Formula & Space group & Case & Theory & Remark & Highest optical phonon frequency at Γ [cm⁻¹] \\
\hline
Ga3In2Bi5 & I-4m2 & +2.4% biaxial strain in the (100) plane, other dimensions held & PET-OMat-S (machine-learned potential) & without LO-TO splitting & 161 \\